r2SCAN run on tetragonal W3MoO12 (I4mm), (110) plane strained biaxially by -2% finished: energy relative to the unstrained cell = 9.156 meV/atom, mean in-plane stress, positive in tension = -5.170 GPa
r2SCAN run on 87R-SiC, (11-20) plane strained biaxially by -2.4% finished: energy relative to the unstrained cell = 21.99 meV/atom, mean in-plane stress, positive in tension = -14.60 GPa
SevenNet-l3i5 (machine-learned potential) run on tetragonal Sr3Cu2Fe2O5S2 (I4/mmm), (001) plane strained biaxially by -1% finished: energy relative to the unstrained cell = 1.767 meV/atom, mean in-plane stress, positive in tension = -1.913 GPa
PET-OMAD-S (machine-learned potential) run on orthorhombic NbGeO4 (Cmmm), (001) plane strained biaxially by +2% finished: energy relative to the unstrained cell = 10.73 meV/atom, mean in-plane stress, positive in tension = 7.758 GPa